Calculated properties

Calculations on the gas-phase dissociation NiCl2(NCMe) → NiCl(NCMe) + Cl (NCMe: acetonitrile) with CCSD(T)//ωB97X-D3(BJ) (remark: not checked against measurements) yield a bond cleavage energy at 0 K of 2.88 eV. Calculations on the gas-phase dissociation Cu(nacnac)(OH2) → Cu(OH2) + nacnac (nacnac: N,N'-dimethyl-2,4-pentanediiminato) with r²SCAN-D4//ωB97X-D3(BJ) (remark: not checked against measurements) yield a bond cleavage energy at 0 K of 3.71 eV. With r²SCAN-D4//ωB97X-D3(BJ), we obtain for the gas-phase dissociation Ni(OH)(iPr-amd) → Ni(iPr-amd) + OH (iPr-amd: N,N'-diisopropylacetamidinato) (remark: not checked against measurements) a bond cleavage energy at 0 K of 4.10 eV. Calculations on the gas-phase dissociation AlMe2(acac) → AlMe2 + acac (acac: acetylacetonato) with CCSD(T)//ωB97X-D3(BJ) (remark: not checked against measurements) yield a bond cleavage energy at 0 K of 5.95 eV. Calculations on the gas-phase dissociation LaH(NMe2)2 → LaH(NMe2) + NMe2 with ωB97M-V//ωB97X-D3(BJ) (remark: not checked against measurements) yield a bond cleavage energy at 0 K of 3.62 eV. Calculations on the gas-phase dissociation SeH(NHtBu) → Se(NHtBu) + H with PBE0-D3(BJ)//ωB97X-D3(BJ) (remark: not checked against measurements) yield a bond cleavage energy at 0 K of 2.63 eV. With r²SCAN-D4//ωB97X-D3(BJ), we obtain for the unimolecular gas-phase decomposition of Sc(OAc)3 to Sc(OAc)2 + OAc (remark: not checked against measurements) a bond cleavage energy at 0 K of 5.46 eV. With B2GP-PLYP-D3(BJ)//ωB97X-D3(BJ), we obtain for the gas-phase dissociation CoCp(CO)(CNMe) → CoCp(CNMe) + CO (CNMe: methyl isocyanide) (remark: not checked against measurements) a bond cleavage energy at 0 K of 2.36 eV.